DFT results

ωB97X-D3(BJ) predicts that gaseous PbBr2⁻ (doublet, anion of: lead dibromide) has a central atom–ligand distance d(Pb–Br) of 2.714 Å and an angle subtended at Pb by two Br atoms of 100 degrees.